* Sc2AgGe2 (space group P4/mbm): r2SCAN meta-GGA real part ε_1 of the complex permittivity for 633 nm light 4.5, imaginary permittivity ε″ at 633 nm 16